- SiO₂ on a Si(001) substrate (model #3), Si dangling bond (backed by three Si, a centre of the Pb family) with N in place of the Si near the interface, 0.9 Å deep in Si, measured from interface 1: HSE06 hybrid DFT (remark: one site in one model; shallow levels aren't counted) stable charge q for E_V ≤ E_F ≤ E_C of Si 0.00 e